Calculated properties

Formula; Space group; System; Method; Remark; Result
InGa3BBi5; R3m; -; PBEsol; -; DOS near E_F (about ±0.2 eV) 0.162 states/eV per atom
VPd2Au; P4/mmm; -; rSCAN; -; "DOS near E_F (about ±0.2 eV) 0.839 states/eV per atom; average v_F 4.286 10⁵ m/s"
S₂Se₄Ti₂Zr; P3m1, trigonal; -; r2SCAN+D3(BJ); -; DOS near E_F (about ±0.2 eV) 0.130 states/eV per atom
HfTaNbC2; Imm2; -1% biaxial strain in the (001) plane; HSE06; -; "DOS near E_F (about ±0.2 eV) 0.219 states/eV per atom; energy relative to the unstrained structure 4.885 meV/atom; mean in-plane stress σ_∥ (positive = tensile) -5.829 GPa"
Ag5Cu; Pmmm; -; HSE06; -; DOS near E_F (about ±0.2 eV) 0.206 states/eV per atom
CoNiSnZn; F4̄3m, cubic; -; HSE06; -; "DOS near E_F (about ±0.2 eV) 0.222 states/eV per atom; spin polarisation of the electronic states near the Fermi level -3.74 %; max. atomic spin moment m_s 1.776 μB"
Li₅Pd; P6̄2m, hexagonal; -; HISS+SOC; -; DOS near E_F (about ±0.2 eV) 0.297 states/eV per atom
W; Pm-3n; +2.4% biaxial strain in the (110) plane; PBEsol; -; "DOS near E_F (about ±0.2 eV) 0.332 states/eV per atom; energy relative to the unstrained structure 28.80 meV/atom; mean in-plane stress σ_∥ (positive = tensile) 11.68 GPa"
Bi₂Mg₆N; Fm3̄m, cubic; -; r2SCAN; -; DOS near E_F (about ±0.2 eV) 0.339 states/eV per atom
Al₅As₂N₂Sb; R3m, rhombohedral; -; r2SCAN; doubtful; DOS near E_F (about ±0.2 eV) 0.062 states/eV per atom
InMg₃Ni₂Rh₂; Fmmm, orthorhombic; -; MS-PBEl; -; DOS near E_F (about ±0.2 eV) 0.235 states/eV per atom
HfRu₂Sc₂; P3̄m1, trigonal; -; r2SCAN; -; DOS near E_F (about ±0.2 eV) 0.628 states/eV per atom
NbS₂Se₄Sn₂; P3m1, trigonal; -; rSCAN; -; DOS near E_F (about ±0.2 eV) 0.266 states/eV per atom
TaAu; P4/nmm; -; PBEsol; doubtful; DOS near E_F (about ±0.2 eV) 0.769 states/eV per atom
Cu₂HgPbSSe₃; Cm, monoclinic; -; OFR2; -; DOS near E_F (about ±0.2 eV) 0.297 states/eV per atom
RhAg5; P4/mmm; -; LDA; -; "DOS near E_F (about ±0.2 eV) 0.710 states/eV per atom; spin polarisation of the electronic states near the Fermi level -15.00 %; max. atomic spin moment m_s 0.293 μB"